First-principles data

alpha-GaN, complex of a missing nitrogen atom and hydrogen at an interstitial site, net spin 0 μB at charge +2 and 1 μB at charge +1 | HISS (remark: one charge is never the lowest (negative U); such values missed their lab check) | vertical photoionization energy (electron release from charge +1): 2.42 eV | vertical emission energy if radiative (hole capture at charge +1): 1.64 eV
monoclinic HfO₂, ruthenium at an interstitial site, net spin 2 μB at charge +4 and 1 μB at charge +3 | HSE06 (remark: an unsure charge correction; the host also self-traps holes; such energies were too low in their lab check) | vertical photoionization energy (hole release from charge +4): 1.91 eV
beta-N₄Si₃, nitrogen antisite on the silicon site, net spin 0 μB at charge -3 and 1 μB at charge -4, in a metastable form at charge -3 | HSE06 (remark: a lower electronic state was found; one charge is never the lowest (negative U); the same atoms are lower as another defect; an unsure charge correction; such energies were too low in their lab check) | vertical photoionization energy (electron release from charge -4): 2.85 eV | vertical emission energy if radiative (hole capture at charge -4): 2.91 eV
β-Ga2O3 (C2/m), Cr on Ga's site, on the Ga site with 4 O neighbours at a mean 1.84 Å, net spin 0 μB at charge +3 and 1 μB at charge +2 | HSE06 (remark: the host also self-traps holes; such energies were too low in their lab check) | vertical photoionization energy (hole release from charge +3): 1.51 eV
diamond cubic Si (Fd3̄m), substitutional nickel dopant, net spin 1 μB at charge -1 and 2 μB at charge -2 | DD-r²SCAN (remark: the spin is unsure; such values missed their lab check) | vertical photoionization energy (electron release from charge -2): 0.25 eV | vertical emission energy if radiative (hole capture at charge -2): 0.89 eV | vertical photoionization energy (hole release from charge -1): 1.13 eV
HfZrO4 (Pc), Pt on Hf's site, net spin 0 μB at charge -2 and 1 μB at charge -3, in a metastable form at charge -3 | DD-r²SCAN (remark: one charge is never the lowest (negative U); such values missed their lab check) | vertical photoionization energy (electron release from charge -3): 2.77 eV
GaInO₄Zn (P2/m), antimony-on-gallium substitution, with its cations ordered, net spin 0 μB at charge +2 and 1 μB at charge +1 | HSE06 (remark: one charge is never the lowest (negative U); such energies were too low in their lab check) | vertical photoionization energy (electron release from charge +1): 1.63 eV | vertical emission energy if radiative (hole capture at charge +1): 1.39 eV
alpha-Al₂O₃ (R3̄c), ruthenium-on-aluminum substitution, net spin 2 μB at charge -3 and 1 μB at charge -4, in a metastable form at charge -3 | DD-r²SCAN (remark: one charge is never the lowest (negative U); an unsure charge correction; such values missed their lab check) | vertical photoionization energy (electron release from charge -4): 4.14 eV | vertical emission energy if radiative (hole capture at charge -4): 6.01 eV
α-quartz O₂Si (P3₂21), osmium-on-silicon substitution, net spin 2 μB at charge -2 and 3 μB at charge -3 | HSE06 (remark: a lower electronic state was found; an unsure charge correction; such energies were too low in their lab check) | vertical photoionization energy (electron release from charge -3): 2.06 eV | vertical emission energy if radiative (hole capture at charge -3): 5.76 eV
4H-CSi (P6₃mc), complex of a phosphorus-on-carbon substitution and a missing silicon atom, on the hexagonal site of Si and the quasi-cubic site of C, net spin 1 μB at charge 0 and 0 μB at charge -1 | HISS (remark: the same atoms are lower as another defect; the spin is unsure; it has rearranged away from the named sites; one charge would lose its carrier to a band; such values missed their lab check) | vertical photoionization energy (electron release from charge -1): 2.16 eV | vertical emission energy if radiative (hole capture at charge -1): 1.52 eV